Computed values

binary-encounter-Bethe (BEB) theory on Hartree-Fock orbitals with an ωB97M-V threshold gives gaseous GeMe3(dmae) (name: (2-dimethylaminoethoxy)trimethylgermane) (remark: not checked against measurements) a σ_ion (total, electron impact, 70 eV) of 25.9 Å², a σ_ion (total, electron impact, 100 eV) of 25.4 Å², a σ_ion (total, electron impact, 200 eV) of 20.3 Å², a σ_ion (total, electron impact, 500 eV) of 11.9 Å² and a σ_ion (total, electron impact, 1000 eV) of 7.21 Å².
binary-encounter-Bethe (BEB) theory on Hartree-Fock orbitals with an ωB97M-V threshold predicts that gaseous Nb(OEt)5 (name: pentaethoxoniobium) (remark: not checked against measurements; Hartree-Fock's electronic state may differ from DFT's) has a σ_ion (total, electron impact, 70 eV) of 37.7 Å², a σ_ion (total, electron impact, 100 eV) of 37.7 Å², a σ_ion (total, electron impact, 200 eV) of 30.9 Å², a σ_ion (total, electron impact, 500 eV) of 18.6 Å² and a σ_ion (total, electron impact, 1000 eV) of 11.4 Å².
binary-encounter-Bethe (BEB) theory on Hartree-Fock orbitals with an ωB97M-V threshold predicts that gaseous Si(CF3)Cl (name: chloro(trifluoromethyl)silicon) (remark: not checked against measurements) has a σ_ion (total, electron impact, 70 eV) of 9.61 Å², a σ_ion (total, electron impact, 100 eV) of 9.77 Å², a σ_ion (total, electron impact, 200 eV) of 8.30 Å², a σ_ion (total, electron impact, 500 eV) of 5.18 Å² and a σ_ion (total, electron impact, 1000 eV) of 3.22 Å².
binary-encounter-Bethe (BEB) theory on Hartree-Fock orbitals with an ωB97M-V threshold gives gaseous SI2 (name: sulfur diiodide) (remark: not checked against measurements) a σ_ion (total, electron impact, 70 eV) of 13.6 Å², a σ_ion (total, electron impact, 100 eV) of 12.4 Å², a σ_ion (total, electron impact, 200 eV) of 9.04 Å², a σ_ion (total, electron impact, 500 eV) of 4.95 Å² and a σ_ion (total, electron impact, 1000 eV) of 2.91 Å².
binary-encounter-Bethe (BEB) theory on Hartree-Fock orbitals with an ωB97M-V threshold gives gaseous AsH2(NHMe) (name: (methylamino)arsine) (remark: not checked against measurements) a σ_ion (total, electron impact, 70 eV) of 9.91 Å², a σ_ion (total, electron impact, 100 eV) of 9.45 Å², a σ_ion (total, electron impact, 200 eV) of 7.28 Å², a σ_ion (total, electron impact, 500 eV) of 4.17 Å² and a σ_ion (total, electron impact, 1000 eV) of 2.50 Å².
binary-encounter-Bethe (BEB) theory on Hartree-Fock orbitals with an ωB97M-V threshold gives gaseous MoBr(CO)3 (name: bromotricarbonylmolybdenum) (remark: not checked against measurements; Hartree-Fock's electronic state may differ from DFT's) a σ_ion (total, electron impact, 70 eV) of 15.6 Å², a σ_ion (total, electron impact, 100 eV) of 15.6 Å², a σ_ion (total, electron impact, 200 eV) of 12.8 Å², a σ_ion (total, electron impact, 500 eV) of 7.78 Å² and a σ_ion (total, electron impact, 1000 eV) of 4.78 Å².
binary-encounter-Bethe (BEB) theory on Hartree-Fock orbitals with an ωB97M-V threshold predicts that gaseous GeMe3(OSiMe3) (name: trimethyl(trimethylsiloxy)germane) (remark: not checked against measurements) has a σ_ion (total, electron impact, 70 eV) of 24.8 Å², a σ_ion (total, electron impact, 100 eV) of 24.1 Å², a σ_ion (total, electron impact, 200 eV) of 19.0 Å², a σ_ion (total, electron impact, 500 eV) of 11.0 Å² and a σ_ion (total, electron impact, 1000 eV) of 6.66 Å².
binary-encounter-Bethe (BEB) theory on Hartree-Fock orbitals with an ωB97M-V threshold gives gaseous TaI5 (name: tantalum pentaiodide) (remark: not checked against measurements; its ionization threshold is unsure; Hartree-Fock's electronic state may differ from DFT's) a σ_ion (total, electron impact, 70 eV) of 29.1 Å², a σ_ion (total, electron impact, 100 eV) of 26.6 Å², a σ_ion (total, electron impact, 200 eV) of 19.4 Å², a σ_ion (total, electron impact, 500 eV) of 10.6 Å² and a σ_ion (total, electron impact, 1000 eV) of 6.28 Å².
binary-encounter-Bethe (BEB) theory on Hartree-Fock orbitals with an ωB97M-V threshold gives gaseous HfF4(PMe3) (name: tetrafluoro(trimethylphosphine)hafnium) (remark: not checked against measurements; Hartree-Fock's electronic state may differ from DFT's) a σ_ion (total, electron impact, 70 eV) of 17.1 Å², a σ_ion (total, electron impact, 100 eV) of 17.5 Å², a σ_ion (total, electron impact, 200 eV) of 15.0 Å², a σ_ion (total, electron impact, 500 eV) of 9.37 Å² and a σ_ion (total, electron impact, 1000 eV) of 5.83 Å².
binary-encounter-Bethe (BEB) theory on Hartree-Fock orbitals with an ωB97M-V threshold predicts that gaseous SnH2(CF3) (name: dihydrido(trifluoromethyl)tin) (remark: not checked against measurements) has a σ_ion (total, electron impact, 70 eV) of 8.22 Å², a σ_ion (total, electron impact, 100 eV) of 8.32 Å², a σ_ion (total, electron impact, 200 eV) of 7.07 Å², a σ_ion (total, electron impact, 500 eV) of 4.43 Å² and a σ_ion (total, electron impact, 1000 eV) of 2.77 Å².
binary-encounter-Bethe (BEB) theory on Hartree-Fock orbitals with an ωB97M-V threshold predicts that gaseous SnH2(OH) (name: dihydrido(hydroxo)tin) (remark: not checked against measurements) has a σ_ion (total, electron impact, 70 eV) of 6.44 Å², a σ_ion (total, electron impact, 100 eV) of 6.15 Å², a σ_ion (total, electron impact, 200 eV) of 4.77 Å², a σ_ion (total, electron impact, 500 eV) of 2.76 Å² and a σ_ion (total, electron impact, 1000 eV) of 1.66 Å².
binary-encounter-Bethe (BEB) theory on Hartree-Fock orbitals with an ωB97M-V threshold predicts that gaseous TeHPh (name: hydrido(phenyl)tellurium) (remark: not checked against measurements) has a σ_ion (total, electron impact, 70 eV) of 18.0 Å², a σ_ion (total, electron impact, 100 eV) of 17.1 Å², a σ_ion (total, electron impact, 200 eV) of 13.1 Å², a σ_ion (total, electron impact, 500 eV) of 7.51 Å² and a σ_ion (total, electron impact, 1000 eV) of 4.51 Å².
binary-encounter-Bethe (BEB) theory on Hartree-Fock orbitals with an ωB97M-V threshold gives gaseous ZnMe(nBu) (name: butyl(methyl)zinc) (remark: not checked against measurements) a σ_ion (total, electron impact, 70 eV) of 16.6 Å², a σ_ion (total, electron impact, 100 eV) of 16.3 Å², a σ_ion (total, electron impact, 200 eV) of 13.2 Å², a σ_ion (total, electron impact, 500 eV) of 8.00 Å² and a σ_ion (total, electron impact, 1000 eV) of 4.96 Å².
binary-encounter-Bethe (BEB) theory on Hartree-Fock orbitals with an ωB97M-V threshold predicts that gaseous Ni(OH)(acac) (name: (acetylacetonato)(hydroxo)nickel) (remark: not checked against measurements; its ionization threshold is unsure; Hartree-Fock's electronic state may differ from DFT's) has a σ_ion (total, electron impact, 70 eV) of 16.7 Å², a σ_ion (total, electron impact, 100 eV) of 17.1 Å², a σ_ion (total, electron impact, 200 eV) of 14.8 Å², a σ_ion (total, electron impact, 500 eV) of 9.40 Å² and a σ_ion (total, electron impact, 1000 eV) of 5.91 Å².
binary-encounter-Bethe (BEB) theory on Hartree-Fock orbitals with an ωB97M-V threshold gives gaseous BH2(NHtBu) (name: (tert-butylamino)borane) (remark: not checked against measurements) a σ_ion (total, electron impact, 70 eV) of 14.9 Å², a σ_ion (total, electron impact, 100 eV) of 14.6 Å², a σ_ion (total, electron impact, 200 eV) of 11.6 Å², a σ_ion (total, electron impact, 500 eV) of 6.81 Å² and a σ_ion (total, electron impact, 1000 eV) of 4.13 Å².
binary-encounter-Bethe (BEB) theory on Hartree-Fock orbitals with an ωB97M-V threshold gives gaseous Ti(NMe2)(OH)3 (name: (dimethylamido)trihydroxotitanium) (remark: not checked against measurements; Hartree-Fock's electronic state may differ from DFT's) a σ_ion (total, electron impact, 70 eV) of 15.7 Å², a σ_ion (total, electron impact, 100 eV) of 15.9 Å², a σ_ion (total, electron impact, 200 eV) of 13.3 Å², a σ_ion (total, electron impact, 500 eV) of 8.12 Å² and a σ_ion (total, electron impact, 1000 eV) of 5.01 Å².
binary-encounter-Bethe (BEB) theory on Hartree-Fock orbitals with an ωB97M-V threshold predicts that gaseous SnMe3(CH2SiMe3) (name: trimethyl(trimethylsilylmethyl)tin) (remark: not checked against measurements) has a σ_ion (total, electron impact, 70 eV) of 27.4 Å², a σ_ion (total, electron impact, 100 eV) of 26.2 Å², a σ_ion (total, electron impact, 200 eV) of 20.3 Å², a σ_ion (total, electron impact, 500 eV) of 11.6 Å² and a σ_ion (total, electron impact, 1000 eV) of 6.98 Å².
binary-encounter-Bethe (BEB) theory on Hartree-Fock orbitals with an ωB97M-V threshold predicts that gaseous La(SH)3 (name: tris(sulfanyl)lanthanum) (remark: not checked against measurements; Hartree-Fock's electronic state may differ from DFT's) has a σ_ion (total, electron impact, 70 eV) of 17.3 Å², a σ_ion (total, electron impact, 100 eV) of 16.1 Å², a σ_ion (total, electron impact, 200 eV) of 12.0 Å², a σ_ion (total, electron impact, 500 eV) of 6.72 Å² and a σ_ion (total, electron impact, 1000 eV) of 3.99 Å².
binary-encounter-Bethe (BEB) theory on Hartree-Fock orbitals with an ωB97M-V threshold predicts that gaseous TiCpH3 (name: (cyclopentadienyl)trihydridotitanium) (remark: not checked against measurements; Hartree-Fock's electronic state may differ from DFT's) has a σ_ion (total, electron impact, 70 eV) of 15.0 Å², a σ_ion (total, electron impact, 100 eV) of 14.6 Å², a σ_ion (total, electron impact, 200 eV) of 11.6 Å², a σ_ion (total, electron impact, 500 eV) of 6.82 Å² and a σ_ion (total, electron impact, 1000 eV) of 4.14 Å².
binary-encounter-Bethe (BEB) theory on Hartree-Fock orbitals with an ωB97M-V threshold predicts that gaseous NiCl2(NMe3) (name: dichloro(trimethylamine)nickel) (remark: not checked against measurements; its ionization threshold is unsure; Hartree-Fock's electronic state may differ from DFT's) has a σ_ion (total, electron impact, 70 eV) of 18.5 Å², a σ_ion (total, electron impact, 100 eV) of 18.3 Å², a σ_ion (total, electron impact, 200 eV) of 14.9 Å², a σ_ion (total, electron impact, 500 eV) of 9.03 Å² and a σ_ion (total, electron impact, 1000 eV) of 5.57 Å².
binary-encounter-Bethe (BEB) theory on Hartree-Fock orbitals with an ωB97M-V threshold predicts that gaseous PH2(NCO) (name: (isocyanato)phosphine) (remark: not checked against measurements) has a σ_ion (total, electron impact, 70 eV) of 7.86 Å², a σ_ion (total, electron impact, 100 eV) of 7.79 Å², a σ_ion (total, electron impact, 200 eV) of 6.33 Å², a σ_ion (total, electron impact, 500 eV) of 3.79 Å² and a σ_ion (total, electron impact, 1000 eV) of 2.31 Å².
binary-encounter-Bethe (BEB) theory on Hartree-Fock orbitals with an ωB97M-V threshold predicts that gaseous AsH2Ph (name: phenylarsine) (remark: not checked against measurements) has a σ_ion (total, electron impact, 70 eV) of 17.1 Å², a σ_ion (total, electron impact, 100 eV) of 16.3 Å², a σ_ion (total, electron impact, 200 eV) of 12.7 Å², a σ_ion (total, electron impact, 500 eV) of 7.30 Å² and a σ_ion (total, electron impact, 1000 eV) of 4.40 Å².
binary-encounter-Bethe (BEB) theory on Hartree-Fock orbitals with an ωB97M-V threshold gives gaseous SnHI3 (name: hydridotriiodotin) (remark: not checked against measurements) a σ_ion (total, electron impact, 70 eV) of 18.8 Å², a σ_ion (total, electron impact, 100 eV) of 17.1 Å², a σ_ion (total, electron impact, 200 eV) of 12.3 Å², a σ_ion (total, electron impact, 500 eV) of 6.67 Å² and a σ_ion (total, electron impact, 1000 eV) of 3.91 Å².
binary-encounter-Bethe (BEB) theory on Hartree-Fock orbitals with an ωB97M-V threshold gives gaseous RuH2F (name: fluorodihydridoruthenium) (remark: not checked against measurements; Hartree-Fock's electronic state may differ from DFT's; a species has a lower, rearranged form) a σ_ion (total, electron impact, 70 eV) of 6.99 Å², a σ_ion (total, electron impact, 100 eV) of 7.02 Å², a σ_ion (total, electron impact, 200 eV) of 5.94 Å², a σ_ion (total, electron impact, 500 eV) of 3.70 Å² and a σ_ion (total, electron impact, 1000 eV) of 2.30 Å².